DFT results

tetragonal Al₅Co (space group I4/mcm), neutral Co-on-Al antisite (Co_{Al}) (9-fold site), 24-atom cell by OFR2 => electronic density of states near the Fermi level (within about 0.4 eV) 0.411 states/eV per atom